DFT results

## La3AsTe3 in P213, no. 198
r2SCAN+rVV10 results
total magnetic moment per atom: 0.00 μB per atom

## Mo2HgSrO8 in I-4, no. 82
r2SCAN+rVV10 results
total magnetic moment per atom: 0.00 μB per atom